Computed values

formula  symmetry  system  theory  remark  result
two-atom system of uncharged Zn and Sr in free space  -  energetically lowest electronic state obtained  scalar-relativistic r2SCAN  -  HOMO energy at 3.25 Å -3.36 eV; HOMO energy at 3.5 Å -3.43 eV
amorphous-phase InGaZnO4  -  O atom (bonded to 1 In, 1 Ga and 2 Zn; 3.88 Å from the defect) at an O vacancy (charge +2; the missing O was bonded to 1 In, 1 Ga and 1 Zn; nearest metals In at 2.1 Å, Ga at 2.3 Å, Zn at 2.4 Å, In at 3.0 Å and In at 3.4 Å)  r²SCAN  such values missed their lab check; a learned potential made the glass  ¹⁷O C_Q -3.36 MHz; quadrupolar asymmetry parameter ηQ 0.29
regular homopolar Ge-Ge bond near the GeO2/Ge(001) interface  -  1.1 Å into the Ge from interface 1, total charge 0, reaction: Ge-Ge + H2 → Ge-H + H-Ge  RPBE  one path at one site in one model; not checked against measurements  apparent activation energy relative to the separated neutral site and gas-phase H2 3.11 eV; FS energy referenced to the separated reactants, neutral site and gas-phase H2 1.70 eV
clean Cu(111) surface  -  MoO2Cl2 adsorbed on a full inhibitor layer of acetic acid (bound by AcOH → C2H3O2* + ½ H2; 6.7 per nm²), less one molecule per cell,, in-plane cell area 1.48 nm², pressure of the gas 10 Pa  transition-state theory on rev-vdW-DF2//r2SCAN+rVV10  not checked against measurements; it binds more strongly between the inhibitors; rates may be too high at low temperature; with estimated vibrations  log10 of the equilibrium fractional coverage by the intact molecule at 400 °C, ignoring reactions -9.6
individual H2 molecule on an unsupported graphene monolayer containing a single-ring six-vacancy cluster with 6 N_C substitutions on its rim  -  -  rev-vdW-DF2 on r2SCAN+rVV10 geometries  r2SCAN+rVV10 missed its lab check on the few such cases measured; the molecule can also react with the sheet; partly strain, at r2SCAN+rVV10's lattice constant  energy at the top of the permeation barrier, measured from the gas-phase level 0.145 eV; activation energy for permeation from the physisorbed state 0.238 eV
a-InGaO (In:Ga = 1:2)  -  O atom (bonded to 3 Ga; 2.12 Å from the defect) at an O vacancy (charge +2; the missing O was bonded to 1 In and 2 Ga; nearest metals In at 1.9 Å, Ga at 2.0 Å, Ga at 2.1 Å, In at 3.3 Å and In at 3.4 Å)  LAK on r2SCAN geometries  such values missed their lab check; a learned potential made the glass; includes a lasting rearrangement of the glass; the sign means little, as η is near 1  ¹⁷O C_Q -3.79 MHz
gas-phase DEA reaction PbOF + e⁻ → PbO + F⁻  -  -  ωB97M-V//ωB97X-D3(BJ)  not checked against measurements; unsure, as CCSD(T) disagrees  reaction threshold energy from thermochemistry at 0 K -0.38 eV
reaction [SiO2(OH)2]²⁻ + C3H6O3 ⇌ [SiO(C3H4O3)(OH)2]²⁻ + H2O in aqueous solution  -  ligand, in any protonation state: L-lactate  PBE0-D3(BJ)/SMD//B3LYP-D4 with no outer waters  not checked against measurements, and ωB97M-V/SMD's mean absolute error on binding constants is 8.1 log units  decadic logarithm of Keq at 25 °C 14.8
monoclinic ZrO2  P21/c  interstitial Zr, in its lowest form at each charge  r²SCAN  not checked against measurements  transition level ε(+2/+3) measured from the VBM 2.85 eV; pressure coefficient of the (+3/+2) charge transition level with respect to the valence band edge -18 meV/GPa; pressure dependence of the (+3/+2) level depth below EC, d(EC − ET)/dP 18 meV/GPa
gaseous GeMe(OMe)3  -  name: trimethoxy(methyl)germane  PBE0-D3(BJ)//ωB97X-D3(BJ)  not checked against measurements  first vertical ionization energy 9.52 eV; adiabatic ionization energy 9.05 eV
In-Ga-Zn oxide (amorphous, 1:1:2 metal atomic ratio)  -  O atom (neighbours Ga at 1.92 Å (which has 5 O), Zn at 2.04 Å (4 O), Zn at 2.14 Å (4 O), In at 2.19 Å (6 O); 2.29 Å from the defect) at an O vacancy holding one H (charge +1; as H on metal; the missing O was bonded to 1 In, 1 Ga and 2 Zn; nearest metals Zn at 1.6 Å, In at 2.0 Å, Ga at 2.5 Å, Zn at 3.1 Å and Zn at 3.3 Å)  HSE06 ΔSCF on r2SCAN geometries  not checked against measurements; a learned potential made the glass; includes a lasting rearrangement of the glass; without the cell's charged background, about 0.2 eV higher per unit of positive charge  XPS chemical shift ΔEb of the O 1s level relative to its mean in the defect-free film -0.02 eV
Ta2N  P-31m  Mo migration by the interstitial mechanism  r²SCAN  -  QTAIM (Bader) net atomic charge of Mo at the saddle point -0.41 e; μ(Mo) at the transition state 0.0 μ_B; relaxation volume ΔV_rel at the transition state 20.9 Å^3; minimum Mo-N distance at the transition state 2.09 Å; minimum Mo-Ta distance at the transition state 2.21 Å
TiN (100), bare  -  reaction Ru(chd)(CO)3 → C9H7O3Ru* + H* (by C-H scission, with the H going to the surface's N; Ru(chd)(CO)3 = tricarbonyl(1,3-cyclohexadiene)ruthenium), 1.16 nm² surface unit cell  RPBE//r2SCAN+rVV10  r2SCAN+rVV10 missed its lab check on barriers  activation energy from the adsorbed state 1.60 eV; ETS − E(separated reactants) 2.28 eV
gas-phase dissociation SiMe(SH) → SiMe + SH  -  -  r2SCAN-D4//ωB97X-D3(BJ)  not checked against measurements  BDE at 0 K 3.75 eV
the gas-phase reaction TiCp2HMe → TiCp2 + CH4  -  -  transition-state theory on r2SCAN-D4//PBE0-D3(BJ)  not checked against measurements; the products need a change of spin  base-10 logarithm of the high-pressure limiting rate constant (in s⁻¹) at 200 °C 5.2; base-10 logarithm of the high-pressure limiting rate constant (in s⁻¹) at 300 °C 6.5; base-10 logarithm of the high-pressure limiting rate constant (in s⁻¹) at 400 °C 7.5
aqueous cleavage of the Si-H bond of Si(OSiH3)3-H (a cluster model of silicon's native oxide) by HF with acetic acid  -  1 M pre-complexed etchant, +3 explicit H2O, associative route  r2SCAN-D4/SMD//B3LYP-D4  this method missed its lab check; the change with temperature is unreliable  decadic logarithm of the Eyring–Polanyi rate per bond in s⁻¹ at 80 °C with the pre-formed etchant complex at 1 mol dm⁻³ 1.7
atomic N adsorbed on bare anatase TiO2(101)  -  0.86/nm² coverage  HSE06-D3//r2SCAN+rVV10  not checked against measurements  binding energy to the surface (negative if bound) -1.68 eV; adsorption energy relative to ½ N2 3.23 eV
bare Ru(0001)  -  reaction [C5H14NSi]* + AlCl3 → Cl* + [C5H14NSi]AlCl2* at a full inhibitor layer of (dimethylamino)trimethylsilane (bound by SiMe3(NMe2) → SiC5H14N* + ½ H2; 1.9 per nm²), 1.57 nm² cell, gas at 10 Pa  transition-state theory on optB88-vdW//r2SCAN+rVV10  not checked against measurements; from a constrained structure, not a true saddle; with estimated vibrations  log10(k/s⁻¹) from the adsorbed state at 250 °C -6.0
Co (cobalt metal)  P6_3/mmc  self-supporting film (orientation (10-10), thickness 1.06 nm), 10-atomic-layer slab, Co termination on both sides, each cut 0.71 Å above the adjacent layer, 300 K, current ∥ [1-210]  r2SCAN on rescaled PBEsol geometries  not checked against measurements  G_ball/W (ΔEF = -0.2 eV) 15.6 G₀/nm; G_ball/W (ΔEF = -0.1 eV) 15.6 G₀/nm; G_ball/W (ΔEF = +0.1 eV) 16.5 G₀/nm; G_ball/W (ΔEF = +0.2 eV) 17.2 G₀/nm
a-SiO2 with OH coverage of 4.1 nm⁻²  -  C atom (in a molecule with no bond to the surface; bonded to 3 H and C) of intact adsorbed butanal, adsorption density 0.69 nm⁻²  r2SCAN+rVV10  one small patch, and a learned potential made the glass; the surface is metastable, as it has a lower form; at best metastable, as a reacted form is lower  internuclear distance of the carbon-hydrogen bond 1.09 Å; C-C bond distance 1.52 Å; z − z(top heavy atom of the adsorbate-free surface) -1.0 Å
aqueous-phase reaction of OH⁻ with SiH2(SiH3)-SiH3 (Si cluster model) that breaks the Si-Si bond  -  with 3 extra explicit water molecules and 1 M etchant, via an associative route  r2SCAN-D4/SMD//B3LYP-D4  this method missed its lab check; the change with temperature is unreliable  log10(k_Eyring/s⁻¹) per bond at 80 °C with 1 mol/L etchant 3.1
the Σ3 (111)[1-10] symmetric tilt grain boundary in rock-salt HfN  -  -  GGA-PBEsol  not checked against measurements; sensitive to the k-points  GB energy 0.004 J/m2
bare bixbyite-type Y2O3(111)  -  reaction Y* + CH3OH(g) → Y(OCH3)* + H* (on O) at a top Y atom (originally bonded to 5 O), surface unit cell of 1.94 nm²  rev-vdW-DF2//r2SCAN+rVV10  not checked against measurements; a state may be metastable  ligand-uptake reaction energy -0.54 eV
the second transition state in the aqueous cleavage of the Si-N bond of SiF3-NHSiH3 (a cluster model of silicon nitride) by acetic acid  -  3 further explicit waters, etchant at 1 mol/L, associative path; at this point: H transfer  ωB97M-V/SMD//B3LYP-D4  -  Si–N(leaving group) Wiberg bond index 0.78; net atomic charge of the silicon centre from intrinsic atomic orbitals 1.97 e; IAO atomic charge on the departing N atom -1.20 e
the aqueous cleavage of the Si-O bond of Si(OSiH3)2F-OSiH3 (a cluster model of SiO2) by OH⁻ with N(CH3)4⁺  -  3 further explicit waters, etchant at 1 mol/L, its parts already together, associative path  PBE0-D3(BJ)/SMD//B3LYP-D4  this method missed its lab check  relative Gibbs energy of the pre-reactive complex (25 °C, separated reactants as zero) 22.7 kJ mol⁻¹; Gibbs free energy of the first transition state (Si-O bond formation) relative to the separated reactants at 25 °C 43.1 kJ mol⁻¹; ΔG of the adduct intermediate with respect to the separate reactants at 25 °C -23.2 kJ mol⁻¹; ΔG_TS2 relative to the free reactants (Si-O breaking, T = 25 °C) 19.1 kJ mol⁻¹; Gibbs free energy of the product complex relative to the separated reactants at 25 °C -25.5 kJ mol⁻¹
reaction Ta(NH)* → Ta* + NH* on N-terminated ε-TaN(10-11)  -  -  r2SCAN+rVV10//rev-vdW-DF2  the same calculation in rev-vdW-DF2 missed its lab check; the saddle has no imaginary mode on a rigid slab; the barrier may be far too high, as the path may not begin at the reactant's lowest pose  intrinsic activation energy of the surface step, from the adsorbed reactant 1.18 eV
wurtzite Al0.67Sc0.33N containing 16.7 at.% lanthanum relative to total cations  -  (0001) growth plane, +2% biaxial strain, disorder represented by a single quasi-random Al24Sc16La8N48 supercell  GGA-PBEsol  not checked against measurements  a-axis lattice parameter 3.488 Å; cell parameter c 4.997 Å
In-Ga-Zn oxide (amorphous, 4:1:1 metal atomic ratio)  -  O atom (bonded to 3 In; 4.00 Å from the defect) at interstitial H (charge -1; as H on metal; nearest metals In at 1.8 Å, In at 1.9 Å, Zn at 3.1 Å, In at 3.3 Å and Ga at 3.3 Å)  HSE06 on r2SCAN geometries  such values missed their lab check; a learned potential made the glass; usually not the lowest form at this charge  ¹⁷O C_Q 4.05 MHz
C2H5* on Pt(111)  -  1.29 nm² surface supercell  rev-vdW-DF2  -  Φ at 0.8 adsorbates per nm² 5.54 eV; average QTAIM (Bader) charge per adsorbate at 0.8 nm⁻² 0.06 e; Φ at 3.1 adsorbates per nm² 4.78 eV; average QTAIM (Bader) charge per adsorbate at 3.1 nm⁻² 0.01 e; Φ at 3.9 adsorbates per nm² 4.64 eV; average QTAIM (Bader) charge per adsorbate at 3.9 nm⁻² 0.00 e
Ti-doped polar orthorhombic ZrO2 (Pca2₁) with Ti on 12.5% of cation sites  -  σ = 0, Zr28Ti4O64 SQS (one configuration), homogeneous P reversal through P4_2/nmc  HSE06 on r2SCAN+rVV10 geometries  -  calculated Eg (at the transition state) 4.68 eV
(01-12) surface of α-AlF3 at its pentacoordinate site  -  ligand transfer F* + BBr3 → Br* + BFBr2, which hands Br to a top Al atom (originally bonded to 5 F), surface unit cell of 1.92 nm²  r2SCAN+rVV10  not checked against measurements  adsorption energy of the reactant in the initial state, negative when bound -1.15 eV; E(adsorbed products) − E(separated reactants) -1.35 eV
monoclinic hafnium(IV) oxide  P2_1/c  As dopant on an O site, charge 0, spin 1/2, on the O site with 3 Hf at a mean 2.08 Å, about C1 symmetry, nucleus: Hf with 6 O at 2.06 to 2.28 Å and 1 As at 2.50 Å, 2.5 Å from the atom with the most spin  HSE06  this charge is never the stable one  Voronoi spin population of the atom 0.069 electrons; s-orbital spin population in the atom's PAW sphere 0.002 electrons; atomic p spin population ρp (PAW sphere) 0.005 electrons; Nd↑ − Nd↓ in the atom's PAW sphere 0.044 electrons